DFT results

According to HISS, interstitial Si near the interface of HfO2/SiO2 on Si(001) (2.5 Å into the amorphous HfO2 from interface 2, the first interface of SiO2 with HfO2, bonded to 1 Hf + 3 O at charge +2, bonded to 1 Hf + 3 O at charge 0) (remark: one site in one model; a metastable level in HSE06; not converged with the cell's size; the same calculation in HSE06 missed its lab check) has a thermodynamic charge-state transition energy (+1/0) from the top of the silicon valence band of 1.24 eV.
According to HISS, N incorporated in place of trivalent Si (bonded to three Si) near the interface of the Si2N2O/Si(001) stack (1.0 Å into the Si from interface 2) (remark: one site in one model; the same calculation in HSE06 missed its lab check) has a thermodynamic charge-state transition energy (0/-1) from the top of the silicon valence band of 1.28 eV.
According to r²SCAN, a missing Si atom close to the SiO2/Si(111) heterointerface (1.9 Å into the Si from interface 1, at a site bonded to 4 Si) (remark: one site in one model; one charge is only metastable; a lower electronic state wasn't relaxed; the same calculation in HSE06 missed its lab check) has a thermodynamic charge-state transition energy (+2/+1) from the top of the silicon valence band of -0.21 eV.
According to HISS, an O vacancy near the interface of Hf0.5Zr0.5O2/SiO2 on Si(001) (1.7 Å into the amorphous Hf0.5Zr0.5O2 from interface 2, the first interface of SiO2 with Hf0.5Zr0.5O2, at a site bonded to 3 Hf) (remark: one site in one model; a metastable level in HSE06; the same calculation in HSE06 missed its lab check) has a thermodynamic charge-state transition energy (+1/0) from the top of the silicon valence band of 0.82 eV.
According to r²SCAN, a Si dangling bond (backed by three Si, a model of the Pb1 centre) with Al in place of the Si near the interface of Si4O5N2 on Si(001) (1.1 Å into the Si from interface 2) (remark: one site in one model; one charge is only metastable; the same calculation in HSE06 missed its lab check) has a thermodynamic charge-state transition energy (+1/0) from the top of the silicon valence band of -0.30 eV.
According to r²SCAN, interstitial H near the interfaces of ZrO2 on an interfacial SiO2 layer on Si(001) (4.9 Å into the amorphous ZrO2 from interface 2, the first interface of SiO2 with ZrO2, bonded to 1 O at charge +1, bonded to 3 Zr at charge -1) (remark: one site in one model; one charge is only metastable; the same calculation in HSE06 missed its lab check) has a thermodynamic charge-state transition energy (+1/-1) from the top of the silicon valence band of -0.01 eV.